First-principles data

According to r2SCAN+rVV10, PbZn5P2Br6 (Pm) has a net magnetization of 0.00 μ_B/atom.

According to G₀W₀@r2SCAN, RbGe3TaO9 (No. 188) (gap: G0W0) has a calculated G0W0 direct quasiparticle gap of 6.70 eV.

According to r2SCAN with independent particles and HSE06's gap, where absorption reaches 1 per μm, InBO2 (No. 176) (remark: by direct transitions alone, 0.15 eV above the indirect gap) has a photon energy at α = 1 × 10⁴ cm⁻¹ of 2.47 eV.

According to HSE06, on the structure from r2SCAN, of the electrons alone, at long wavelengths, cubic perovskite RbHgF3 has a n_HSE06 of 1.586 and a HSE06 birefringence of 0.000.

According to r2SCAN, RhIrS3 (No. 148) has a cell volume per atom of 16.4 A^3/atom.

At the r2SCAN level, Sc2Ag2C (No. 164) shows a net magnetization of 0.00 μ_B/atom.

According to HSE06, Ge2ICl3 (Pm) has a calculated lowest direct bandgap of 3.29 eV.

At the isotropic Eliashberg theory in PBEsol level, LiPtZnAl (No. 216) shows an isotropic Eliashberg T_c of 0.1 K.

At the HSE06 level, Rb2CdCr2O8·2H2O (P-1) shows a calculated lowest direct bandgap of 4.19 eV.

At the PBE level, NaPdAg6 (No. 225) shows a net magnetization of 0.00 μ_B/atom.

At the r2SCAN level, Ca5Al2Sb6 (No. 55) shows an ion-clamped dielectric constant of 11.68, a lowest zone-centre optical mode frequency of 38 1/cm and a highest zone-centre vibrational frequency including the LO shift of 312 1/cm.

According to anisotropic Eliashberg theory in PBEsol, niobium(II) sulfide (NbS) (No. 187) has a superconducting critical temperature T_c (anisotropic Migdal–Eliashberg) of 16.3 K.

According to PBE, for the best-conducting or the mean polarisation, TiCrRe2 (No. 225) (wavelength: 633, thickness: 10) has a lowest plasmon energy for the most conductive or the average polarisation of 15.20 eV.

According to r2SCAN, Cu3Al (P63/mmc) has a ρ(300 K) for 8 nm × 8 nm wire from r2SCAN of 11.6 micro-ohm cm.

According to r2SCAN+rVV10, CsSbS2 (No. 8) has a ΔH_f of -0.79 eV atom⁻¹.

According to PBE, TiMo (No. 74) has a calculated energy band gap of 0.00 eV.

According to HSE06, ordered Ge0.5Si0.5 (No. 51) has a calculated energy band gap of 0.89 eV. When Ge0.5Si0.5 (alloy, amorphous) is measured, the optical gap is 1.43 eV (film, hydrogenated a-Si,Ge:H, about 50 at.% Ge, magnetron sputtered, Tauc plot).

According to the Bethe-Salpeter equation (on r2SCAN's bands), Li2B4O7 (I41cd) (gap: G0W0) has a BSE binding energy of the lowest singlet exciton of 1.281 eV, an energy offset ΔE of the lowest optically bright exciton from the lowest singlet state of 78 meV, an E(first non-dark singlet) − E(S_1) of 0.000 meV, a total oscillator strength f_tot of the first bright exciton of 0.74 per nm³, a f_osc (first bright exciton, optimal polarization) of 1.1 per nm³ and a ΔE_ST of 321.5 meV.

According to r2SCAN, RbB2F7 (No. 8) has a ΔH_f of -3.14 eV atom⁻¹.

At the phonons alone in r2SCAN, at 300 K level, gamma-titanium monoaluminide (No. 123) shows a mean free path of conduction electrons at 300 K with the r2SCAN meta-GGA of 6.2 nm.

According to r2SCAN, NaNbS2 (P63/mmc) has a ΔH_f of -1.43 eV atom⁻¹.

At the r2SCAN level, TiWO4 (No. 12) shows a cell volume per atom of 10.7 A^3/atom.

At the r2SCAN level, BaTeS2 (No. 113) shows a net magnetization of 0.00 μ_B/atom.

At the r2SCAN+rVV10 level, BaAgP (No. 194) shows a m_h* along the heaviest direction of 0.948 m₀, an energy separation between the highest and second-highest valence bands at the VBM k-point of 0.00 eV and a limited electron DOS mass of 1.11 m₀.

At the DD-r2SCANH with spin-orbit coupling level, LaYO2Te (No. 63) shows a calculated energy band gap of 2.81 eV.

At the r2SCAN level, YCd2In (Fm-3m) shows a cell volume per atom of 23.6 A^3/atom.

At the r2SCAN level, BaCdIn3 (No. 119) shows a ΔH_f of -0.49 eV atom⁻¹.

According to DD-r2SCANH with spin-orbit coupling, HgH2PO4 (No. 2) has a smallest vertical gap relative to the band gap E_g, both from DD-r2SCANH of 0.00 eV.

At the r2SCAN level, Li5La2Y (No. 123) shows a net magnetization of 0.21 μ_B/atom.

According to DD-r2SCANH with spin-orbit coupling, hexagonal YAlO3 (P63/mmc) has a calculated energy band gap of 6.79 eV.

According to r2SCAN+D4, HgXe3 (No. 194) has a cell volume per atom of 75.0 A^3/atom.

According to r2SCAN+rVV10, octalithium stannate (Li8SnO6) (No. 148) has a net magnetization of 0.00 μ_B/atom.